Computed values

According to DFT-PBEsol, MoRh₂Al₃ in P4/mmm, no. 123 has a formation energy per atom of -0.71 eV per atom.
At the SevenNet-l3i5 (machine-learned potential) level, ErVS₄ in I4₁/amd, no. 141 shows a Hill shear modulus of 13.27 GPa, a Hill Young's modulus E_H of 37.25 GPa, an elastic modulus C11 of 101.8 GPa, an elastic modulus C12 of 27.94 GPa, an elastic modulus C13 of 49.61 GPa and an elastic modulus C33 of 131.7 GPa.